The etch step (*O)2SiF(OH) + HF(g) + H2O(g) → (*O)SiF2(OH) + *OH + H2O(g) (HF breaking the Si-O back bond, with H2O as the proton's relay) on hydroxylated low-quartz SiO$_{2}$(0001) with 9.7 geminal Si-OH per nm² (1.44 nm² slab cell) was studied in RPBE//r2SCAN+rVV10 (remark: not checked against measurements; a better way to the gas may need less), where its desorption energy (E$_{des}$) of the gas-phase product equals 0.14 eV.